| crystal | case | functional | remark | result |
|---|---|---|---|---|
| N2H4* → NH2NH* + H* on acac-precovered Ir(211) (1.6 acac/nm²) | 1.82 nm² cell, acac: acetylacetonate | rev-vdW-DF2 | not checked against measurements; the layer rearranges into a higher form than its reference, and a lower one may exist; the layer has a lower arrangement that the search missed; the search may have missed a lower arrangement of the layer | reaction energy (each species adsorbed separately) -0.30 eV |
| vitreous WO3 | reaction W-O + HF → W-F + H-O of one molecule with one W-O bond, at a typical W–O–W linkage of 109°, breaking bond 1.93 Å, target W bonded to 6 O, leaving O to 2 W | PBE0-D3(BJ) on r2SCAN+rVV10 geometries | the same calculation in r2SCAN+rVV10 missed its lab check on reaction energies; a learned potential made the glass; its cells are open ones, with large voids; the search is unsure in glasses with a metal; the attacked bond doesn't fully break | reaction energy (from the free gas and the empty glass, negative if favourable) -0.13 eV |
| reaction Hf(NH2)Cp2* → HfCp2* + NH2* on Hf/N-terminated HfN(100) | - | r2SCAN+rVV10//rev-vdW-DF2 | this method puts whole depositions too far uphill | reaction energy (each species adsorbed separately) 0.51 eV |
| SiBrI3(a) → SiI3(a) + Br(a) step on the C49-TiSi2(021) slab terminated by Si (bulk cell with a < c < b) | - | optB88-vdW//rev-vdW-DF2 | not checked against measurements; the surface itself rearranges; an adsorbate has partly split | reaction energy (each species adsorbed separately) -1.58 eV |
| (101) face of α-cristobalite (SiO2) bearing 4.9 single silanols (≡Si–OH) per square nanometre | reaction In-O-H* + InMe3 → In-O-InMe2* + CH4 (next cycle's ligand exchange; following O-H* + InMe3 → O-InMe2* + CH4 and then O-InMe2* + H2O → O-InMe(OH)* + CH4 and then O-InMe(OH)* + H2O → O-In(OH)2* + CH4; the grafted In is bonded to one O and one OH of the surface), slab area 1.63 nm² per cell | RPBE//r2SCAN+rVV10 | not checked against measurements; other bonds change too; the reference surface relaxed to a lower form; the starting fragment isn't quite the equation's | reaction energy (from the separated reactants to the separated products) -1.17 eV; reaction energy (from the separated reactants to the adsorbed products, before desorption) -1.04 eV; desorption energy of the gaseous product -0.13 eV |
| otherwise H-passivated Si(001)-2×1 surface with non-rebonded SB steps | reaction BH2* + H* → BH* + H2(g) (elimination from an adsorbed fragment; the group's H leaves with the other site's H) at two neighbouring atoms of a step's edge (Si-BH2 and Si-H), periodic surface cell, 4.73 nm² | r2SCAN+rVV10 | not checked against measurements; other bonds change too; the path's product lies well above the lowest | reaction energy (to the separated products) 2.41 eV; reaction energy (to the adsorbed products, before desorption) 2.37 eV; desorption energy of the gaseous product 0.04 eV |
| SiH3OCH3(ads) → CH3O(ads) + SiH3(ads) on HfSi(210) (Si termination, cell axes b < c < a) | - | rev-vdW-DF2 | not checked against measurements | reaction energy (each species adsorbed separately) -0.18 eV |
| reaction Al(CH3CH(CH2)CH3)3Cl* → Al(CH3CH(CH2)CH3)2Cl* + CH3CH(CH2)CH3* on Al/Cu-terminated η2-CuAl(001) (axes b < c < a) | - | rev-vdW-DF2 | this method puts whole depositions too far uphill | reaction energy (each species adsorbed separately) -0.84 eV |